When Ti6C5 (C2/m) is calculated with DFT (r2SCAN), the rms displacement at 298 K (Ti, a) is 0.051 Å, the rms displacement at 298 K (Ti, b) is 0.050 Å, the rms displacement at 298 K (Ti, c) is 0.051 Å, the rms displacement at 298 K (C, a) is 0.058 Å, the rms displacement at 298 K (C, b) is 0.058 Å and the rms displacement at 298 K (C, c) is 0.058 Å.
When YGaSi (Imma) is calculated with DFT (r2SCAN), the rms displacement at 298 K (Y, a) is 0.077 Å, the rms displacement at 298 K (Y, b) is 0.074 Å, the rms displacement at 298 K (Y, c) is 0.077 Å, the rms displacement at 298 K (Ga, a) is 0.141 Å, the rms displacement at 298 K (Ga, b) is 0.073 Å and the rms displacement at 298 K (Ga, c) is 0.071 Å.
When LiCu(SO4)F (C2/c) is calculated with DFT (r2SCAN), the rms displacement at 298 K (S, a) is 0.083 Å, the rms displacement at 298 K (S, b) is 0.073 Å, the rms displacement at 298 K (S, c) is 0.090 Å, the rms displacement at 298 K (O, a) is 0.118 Å, the rms displacement at 298 K (O, b) is 0.107 Å and the rms displacement at 298 K (O, c) is 0.115 Å.
When Sr2ZnGe2OS6 (P-421m) is calculated with DFT (r2SCAN), the rms displacement at 298 K (O, c) is 0.101 Å, the rms displacement at 298 K (O, perpendicular to c) is 0.117 Å, the rms displacement at 298 K (S, c) is 0.097 Å and the rms displacement at 298 K (S, perpendicular to c) is 0.109 Å.
When C₈H₂₀Cu₃N₂O₁₄P₄ (P1̄) is calculated with r²SCAN+rVV10, the rms displacement at 298 K (N, a) is 0.153 Å, the rms displacement at 298 K (N, b) is 0.117 Å, the rms displacement at 298 K (N, c) is 0.131 Å, the rms displacement at 298 K (H, a) is 0.200 Å, the rms displacement at 298 K (H, b) is 0.200 Å and the rms displacement at 298 K (H, c) is 0.219 Å.
We ran DFT (r2SCAN) on RbSbBrF3 (P-1) and found that its rms displacement at 298 K (Br, a) is 0.198 Å, its rms displacement at 298 K (Br, b) is 0.162 Å, its rms displacement at 298 K (Br, c) is 0.167 Å, its rms displacement at 298 K (F, a) is 0.158 Å, its rms displacement at 298 K (F, b) is 0.186 Å and its rms displacement at 298 K (F, c) is 0.178 Å.
We ran r²SCAN+rVV10 on AlInSe₄Zn (I4̄) and found that its rms displacement at 298 K (Zn, c) is 0.120 Å, its rms displacement at 298 K (Zn, perpendicular to c) is 0.115 Å, its rms displacement at 298 K (In, c) is 0.114 Å, its rms displacement at 298 K (In, perpendicular to c) is 0.106 Å, its rms displacement at 298 K (Al, c) is 0.099 Å and its rms displacement at 298 K (Al, perpendicular to c) is 0.110 Å.
We ran r²SCAN+rVV10 on Br₄CsTl (P2₁2₁2₁) and found that its rms displacement at 298 K (Br, a) is 0.198 Å, its rms displacement at 298 K (Br, b) is 0.200 Å and its rms displacement at 298 K (Br, c) is 0.192 Å.
We ran DFT (r2SCAN) on LaMg2NbN4 (Pmn21) and found that its rms displacement at 298 K (Nb, a) is 0.060 Å, its rms displacement at 298 K (Nb, b) is 0.068 Å, its rms displacement at 298 K (Nb, c) is 0.072 Å, its rms displacement at 298 K (N, a) is 0.082 Å, its rms displacement at 298 K (N, b) is 0.087 Å and its rms displacement at 298 K (N, c) is 0.091 Å.
We ran DFT (r2SCAN) on orthorhombic B₃Ni₄ and found that its rms displacement at 298 K (Ni, a) is 0.063 Å, its rms displacement at 298 K (Ni, b) is 0.066 Å, its rms displacement at 298 K (Ni, c) is 0.064 Å, its rms displacement at 298 K (B, a) is 0.076 Å, its rms displacement at 298 K (B, b) is 0.066 Å and its rms displacement at 298 K (B, c) is 0.072 Å.
We ran DFT (r2SCAN) on GeO₆SeSr (P312) and found that its rms displacement at 298 K (O, c) is 0.085 Å and its rms displacement at 298 K (O, perpendicular to c) is 0.077 Å.
We ran DFT (r2SCAN) on Fe₆Ge₄Sc (R3̄m) and found that its rms displacement at 298 K (Sc, c) is 0.068 Å, its rms displacement at 298 K (Sc, perpendicular to c) is 0.081 Å, its rms displacement at 298 K (Fe, c) is 0.082 Å, its rms displacement at 298 K (Fe, perpendicular to c) is 0.071 Å, its rms displacement at 298 K (Ge, c) is 0.065 Å and its rms displacement at 298 K (Ge, perpendicular to c) is 0.080 Å.
When Ag₂GeMgS₄ (I4̄) is calculated with DFT (r2SCAN), the rms displacement at 298 K (Ag, c) is 0.183 Å, the rms displacement at 298 K (Ag, perpendicular to c) is 0.178 Å, the rms displacement at 298 K (Mg, c) is 0.125 Å, the rms displacement at 298 K (Mg, perpendicular to c) is 0.128 Å, the rms displacement at 298 K (Ge, c) is 0.104 Å and the rms displacement at 298 K (Ge, perpendicular to c) is 0.103 Å.
When NaCo(SO4)F·2H2O (P21/m) is calculated with r²SCAN+U, the rms displacement at 298 K (O, a) is 0.121 Å, the rms displacement at 298 K (O, b) is 0.140 Å, the rms displacement at 298 K (O, c) is 0.123 Å, the rms displacement at 298 K (F, a) is 0.116 Å, the rms displacement at 298 K (F, b) is 0.089 Å and the rms displacement at 298 K (F, c) is 0.129 Å.
When BaS₄Y₂ (Cmcm) is calculated with r²SCAN+rVV10, the rms displacement at 298 K (S, a) is 0.089 Å, the rms displacement at 298 K (S, b) is 0.098 Å and the rms displacement at 298 K (S, c) is 0.100 Å.
We ran DFT (r2SCAN) on beta-C₂O₄Zn and found that its rms displacement at 298 K (O, a) is 0.077 Å, its rms displacement at 298 K (O, b) is 0.110 Å and its rms displacement at 298 K (O, c) is 0.110 Å.
We ran DFT (r2SCAN) on Cl₃La₃O₆U (P6₃/m) and found that its rms displacement at 298 K (Cl, c) is 0.103 Å and its rms displacement at 298 K (Cl, perpendicular to c) is 0.113 Å.
When orthorhombic IrO₃Sr is calculated with DFT (r2SCAN), the rms displacement at 298 K (Sr, a) is 0.088 Å, the rms displacement at 298 K (Sr, b) is 0.079 Å, the rms displacement at 298 K (Sr, c) is 0.084 Å, the rms displacement at 298 K (Ir, a) is 0.056 Å, the rms displacement at 298 K (Ir, b) is 0.054 Å and the rms displacement at 298 K (Ir, c) is 0.056 Å.
When 15R-SZn is calculated with DFT (r2SCAN), the rms displacement at 298 K (Zn, c) is 0.102 Å, the rms displacement at 298 K (Zn, perpendicular to c) is 0.102 Å, the rms displacement at 298 K (S, c) is 0.089 Å and the rms displacement at 298 K (S, perpendicular to c) is 0.090 Å.
When laurionite-type HIOPb is calculated with DFT (r2SCAN), the rms displacement at 298 K (Pb, a) is 0.159 Å, the rms displacement at 298 K (Pb, b) is 0.140 Å, the rms displacement at 298 K (Pb, c) is 0.174 Å, the rms displacement at 298 K (O, a) is 0.139 Å, the rms displacement at 298 K (O, b) is 0.123 Å and the rms displacement at 298 K (O, c) is 0.154 Å.
We ran DFT (r2SCAN) on CrEr₃S₆ (Pnnm) and found that its rms displacement at 298 K (Er, a) is 0.082 Å, its rms displacement at 298 K (Er, b) is 0.081 Å, its rms displacement at 298 K (Er, c) is 0.068 Å, its rms displacement at 298 K (Cr, a) is 0.073 Å, its rms displacement at 298 K (Cr, b) is 0.071 Å and its rms displacement at 298 K (Cr, c) is 0.073 Å.
We ran DFT (r2SCAN) on Ca₂O₇V₂ (P1̄) and found that its rms displacement at 298 K (Ca, a) is 0.094 Å, its rms displacement at 298 K (Ca, b) is 0.104 Å, its rms displacement at 298 K (Ca, c) is 0.096 Å, its rms displacement at 298 K (V, a) is 0.074 Å, its rms displacement at 298 K (V, b) is 0.079 Å and its rms displacement at 298 K (V, c) is 0.074 Å.
We ran r²SCAN+rVV10 on AsLaTe (Pnma) and found that its rms displacement at 298 K (La, a) is 0.080 Å, its rms displacement at 298 K (La, b) is 0.078 Å, its rms displacement at 298 K (La, c) is 0.089 Å, its rms displacement at 298 K (As, a) is 0.096 Å, its rms displacement at 298 K (As, b) is 0.093 Å and its rms displacement at 298 K (As, c) is 0.084 Å.
We ran DFT (r2SCAN) on Sr3Rh2O6 (R-3c) and found that its rms displacement at 298 K (Sr, c) is 0.082 Å, its rms displacement at 298 K (Sr, perpendicular to c) is 0.073 Å, its rms displacement at 298 K (Rh, c) is 0.054 Å, its rms displacement at 298 K (Rh, perpendicular to c) is 0.065 Å, its rms displacement at 298 K (O, c) is 0.080 Å and its rms displacement at 298 K (O, perpendicular to c) is 0.080 Å.